DFT results

HSE06 run on Pca21-phase ZrO2 doped with 3.12% Y and 3.12% Ga (cation-site basis) and containing 1.56% compensating O vacancies (O-site basis), stress-free, one quasi-random Zr30YGaO63 cell, single domain, axis 1 the long one and 3 along the polarization as counted from fluorite (remark: not checked against measurements) finished: elastic constant C11 = 322 GPa, elastic constant C22 = 395 GPa, elastic constant C33 = 395 GPa, elastic constant C23 = 131 GPa, elastic constant C13 = 97 GPa, elastic constant C12 = 130 GPa
PBEsol run on wurtzite GaN with Mg on 4.17% of the cation sites and Ta on 2.08% of the cation sites, stress-free, one quasi-random Ga45Mg2TaN48 cell (remark: not checked against measurements) finished: a-axis lattice constant = 3.196 angstrom, c-axis length = 5.194 angstrom
RPBE run on atomic Cl adsorbed on clean Pd(111), coverage 0.95 per nm² finished: shortest interfacial Cl-Pd bond, adsorbate Cl to substrate Pd = 2.48 angstrom
LDA run on Mn substituting for Ni at the Σ3 (111)[1-10] symmetric tilt grain boundary in CsCl-type NiAl, 3.52 solute atoms per nm² finished: magnetic moment of the Mn solute = 2.00 Bohr magnetons
r²SCAN+rVV10 run on amorphous HfO2 with 6.7×10¹⁴ OH/cm², inhibitor layer of imidazole (bound by imidazole + OH* → C3H3N2* + H2O), 1.19 nm² cell (remark: this method missed its lab check on layers' densities and losses; one patch of a glass that a learned potential made) finished: mean reaction energy of the molecules added between 0 and 0.8 per nm² = 0.03 eV, mean reaction energy of the molecules added between 0.8 and 1.7 per nm² = 0.47 eV, mean reaction energy of the molecules added between 1.7 and 2.5 per nm² = -0.01 eV
HSE06 on r²SCAN geometries run on amorphous oxide with a metal composition of In:Ga:Zn = 1:3:2, O atom (bonded to 2 Ga and 1 Zn; 3.23 Å from the defect) at interstitial H (charge -1; as a hydroxyl; nearest metals Zn at 2.4 Å, Zn at 2.5 Å, Ga at 2.5 Å, Zn at 2.8 Å and In at 3.1 Å) (remark: such values missed their lab check; a learned potential made the glass; metals trap two of the electrons, and in HSE06 such forms are almost never as stable as charge +1; includes a lasting rearrangement of the glass) finished: C_Q (e²qQ/h) of ¹⁷O = -4.33 MHz
PBE0-D3(BJ)//ωB97X-D3(BJ) run on gas-phase negative ion formation via e⁻ + RhClBr → RhBr⁻ + Cl (remark: not checked against measurements) finished: minimum energy thermochemically required for the reaction at 0 K = 1.60 eV
harmonic transition-state theory on r²SCAN+rVV10//rev-vdW-DF2 run on surface reaction HCHO_ads → CH2_ads + O_ads on single-crystal Pt(111) (remark: the same calculation in rev-vdW-DF2 missed its lab check on barriers) finished: log10 k_f(200 °C) in s⁻¹ = -2.5, log10 k_f(300 °C) in s⁻¹ = 0.3, log10 k_f(400 °C) in s⁻¹ = 2.2, log10 of the reverse rate constant in s⁻¹ at 300 °C, per site at unit coverages = 0.6, log10 of the reactive sticking coefficient at 300 °C = -8.7